Calculated properties

Crystal & Symmetry & Case & Method & γ_surf [J/m^2] \\
\hline
barium monosilicide (100) & #63 & 7.4 Å film & GGA-PBEsol & 0.88 \\